{"formula": "Ti4N", "sg": "Cmmm", "case": "neutral Ti monovacancy (14-fold site), 30-atom supercell", "xc": "DFT-HSE06", "average DOS within approximately ±0.4 eV of the Fermi level [states/eV per atom]": 0.488}
{"formula": "Mg2ZrRh", "sg": "P4mm", "case": "neutral Mg monovacancy (13-fold site), 32-atom supercell", "xc": "DFT (LDA)", "average DOS within approximately ±0.4 eV of the Fermi level [states/eV per atom]": 0.735}
{"formula": "Au4Ag3Al", "sg": "P4/mmm", "case": "neutral Al-on-Au antisite (12-fold site), 32-atom supercell", "xc": "DFT-PBEsol", "average DOS within approximately ±0.4 eV of the Fermi level [states/eV per atom]": 0.272}
{"formula": "Ge4SiC", "sg": "I-4m2", "case": "Ga substituting for Ge (next to 2 C and 2 Ge), 1 in 20", "xc": "DFT-PBEsol", "average DOS within approximately ±0.4 eV of the Fermi level [states/eV per atom]": 0.149}
{"formula": "TaSn2S2Se4", "sg": "P3m1", "case": "neutral Se monovacancy (site 2 of 4), 36-atom supercell", "xc": "HSE06+D3(BJ)", "average DOS within approximately ±0.4 eV of the Fermi level [states/eV per atom]": 0.198}
{"formula": "B2 TiRu", "case": "substitutional Mn on the Ti site, dopant: Mn, 25%", "xc": "DFT-PBEsol", "average DOS within approximately ±0.4 eV of the Fermi level [states/eV per atom]": 0.457, "spin polarisation of the electronic states near the Fermi level [%]": 39.60, "total magnetization of the cell [Bohr magnetons]": 3.251, "highest spin magnetic moment among all atomic sites [Bohr magnetons]": 3.067}
{"formula": "Ba2SrCaBi2", "sg": "P-4m2", "xc": "vdW-DF2", "average DOS within approximately ±0.4 eV of the Fermi level [states/eV per atom]": 1.084, "E_mix (ref. BaCaBi and BaSrBi, both P4/nmm) [meV atom⁻¹]": 5.718}
{"formula": "Ti3S4Se2", "sg": "P3m1", "case": "As substituting for Se (site 2 of 2), 1 in 8", "xc": "HISS", "average DOS within approximately ±0.4 eV of the Fermi level [states/eV per atom]": 0.093}
{"formula": "Hf3TiBi4", "sg": "Pmmn", "case": "neutral Hf monovacancy (next to 5 Bi, 3 Hf and 1 Ti), 32-atom supercell", "xc": "optB88-vdW", "average DOS within approximately ±0.4 eV of the Fermi level [states/eV per atom]": 0.807}
{"formula": "Fe2Co3Ge", "sg": "P-3m1", "case": "substitutional Ni on the Fe site (site 2 of 3), site fraction 1/12", "xc": "DFT-PBEsol", "average DOS within approximately ±0.4 eV of the Fermi level [states/eV per atom]": 0.890, "spin polarisation of the electronic states near the Fermi level [%]": -53.04, "total magnetization of the cell [Bohr magnetons]": 53.21, "highest spin magnetic moment among all atomic sites [Bohr magnetons]": 2.787}
{"formula": "bcc Fe", "case": "substitutional Pd dopant, dopant: Pd, 12.5%", "xc": "OFR2", "average DOS within approximately ±0.4 eV of the Fermi level [states/eV per atom]": 0.720, "spin polarisation of the electronic states near the Fermi level [%]": -44.36, "total magnetization of the cell [Bohr magnetons]": 19.15, "highest spin magnetic moment among all atomic sites [Bohr magnetons]": 2.771}
{"formula": "Y2Zr2BiSb", "sg": "Cmcm", "xc": "DFT-PBEsol", "average DOS within approximately ±0.4 eV of the Fermi level [states/eV per atom]": 0.893, "E_mix (ref. YZrSb and YZrBi, both I4/mmm) [meV atom⁻¹]": 2.718}
{"formula": "V12Al3Ge", "sg": "Pmmm", "case": "substitutional Zn on the Al site (site 2 of 2), site fraction 1/6", "xc": "optB88-vdW", "average DOS within approximately ±0.4 eV of the Fermi level [states/eV per atom]": 1.360}
{"formula": "4Ha-NbSe2", "xc": "GFN1-xTB (tight binding)", "average DOS within approximately ±0.4 eV of the Fermi level [states/eV per atom]": 1.116}
{"formula": "TiCr2", "sg": "Fd-3m", "case": "Zr substituting for Cr, 1 in 16", "xc": "SG4", "average DOS within approximately ±0.4 eV of the Fermi level [states/eV per atom]": 0.811}
{"formula": "TaW3Se6Te2", "sg": "P-6m2", "case": "substitutional Fe on the W site (next to 3 Se and 3 Te), site fraction 1/9", "xc": "DFT-r2SCAN", "remark": "doubtful: the cells may be in different spin or electronic states, so their differences needn't come from the stated change", "average DOS within approximately ±0.4 eV of the Fermi level [states/eV per atom]": 0.249, "spin polarisation of the electronic states near the Fermi level [%]": 33.23, "total magnetization of the cell [Bohr magnetons]": 4.057}
{"formula": "ScPd2Ag", "sg": "P4/mmm", "xc": "DFT-HSE06", "remark": "doubtful: the average over energy may be far from the value at the Fermi level itself, and can even change the other way", "average DOS within approximately ±0.4 eV of the Fermi level [states/eV per atom]": 0.279}
{"formula": "TaIrRh", "sg": "P63/mmc", "case": "neutral Ir monovacancy, 36-atom supercell", "xc": "DFT-PBEsol", "average DOS within approximately ±0.4 eV of the Fermi level [states/eV per atom]": 0.578}
{"formula": "LaCoGa6", "sg": "P4/mmm", "xc": "r2SCAN+SOC", "average DOS within approximately ±0.4 eV of the Fermi level [states/eV per atom]": 0.395}
{"formula": "Y2CoIr2Rh", "sg": "C2/m", "xc": "DFT-HSE06", "average DOS within approximately ±0.4 eV of the Fermi level [states/eV per atom]": 0.598, "Voigt–Reuss–Hill shear modulus [GPa]": 69.61, "VRH Young's modulus [GPa]": 185.6, "highest Γ-point phonon frequency of the simulation cell [cm^-1]": 242.4, "VRH Poisson's ratio": 0.333, "longitudinal wave speed cL in a polycrystal [km s⁻¹]": 4.824}
{"formula": "SnGe5Si8", "sg": "R3m", "case": "neutral Sn-on-Ge antisite (site 1 of 5), 42-atom supercell", "xc": "DFT-HSE06", "average DOS within approximately ±0.4 eV of the Fermi level [states/eV per atom]": 0.051}
{"formula": "TiRhAl5", "sg": "P4/mmm", "case": "substitutional Co on the Rh site, site fraction 1/4", "xc": "r2SCAN+SOC", "average DOS within approximately ±0.4 eV of the Fermi level [states/eV per atom]": 0.368}
{"formula": "MgRh2Si", "sg": "P4/mmm", "xc": "DFT (LDA)", "average DOS within approximately ±0.4 eV of the Fermi level [states/eV per atom]": 0.351}
{"formula": "ZrCuGa", "sg": "F-43m", "xc": "r2SCAN+SOC", "average DOS within approximately ±0.4 eV of the Fermi level [states/eV per atom]": 0.181}